Simulation summary

Formula & Symmetry & Case & Method & Remark & Result \\
\hline
LaZnGa$_2$Al$_4$ & P4/mmm & - & optB86b-vdW & - & ΔE$_f$ -0.31 eV/atom \\
HfZrTiN$_3$ & P$\bar{3}$m1 & - & MS-PBEl & - & ΔE$_f$ -1.66 eV/atom \\
MgGeP2 & I-42d & +0.75% shear strain between [100] and [001] & r2SCAN & - & energy difference ΔE with respect to the unstrained lattice 0.196 meV atom⁻¹; shear stress component 0.380 GPa \\
half-Heusler HfRhBi & - & - & r2SCAN & - & lowest zone-centre optic mode frequency (negative when imaginary) 135.8 cm⁻¹; average κ$_L$ at 300 K 11.97 W/mK; directionally averaged lattice thermal conductivity at 300 K without isotope scattering 12.03 W/mK \\
LaYRu2Co2B4 & C222 & +1.5% uniaxial strain along [100] & r²SCAN+SOC & - & volume per atom 14.0 Å³/atom \\
Zr$_2$CO & P4mm & - & LDA & - & density of states within about 0.4 eV of the Fermi energy 0.317 states/eV per atom \\
Al2Ag2Se3S & Cm & at 2 GPa & r2SCAN & - & lowest zone-centre optic mode frequency (negative when imaginary) 24.11 cm⁻¹; average electronic part of the relative permittivity 7.930; static refractive index n(0) averaged over directions 2.816 \\
K3TaSeTe3 & R3m & +2.4% uniaxial strain along [1-100] & r2SCAN & without LO-TO splitting & maximum zone-center phonon frequency (no LO-TO splitting) 281 cm⁻¹ \\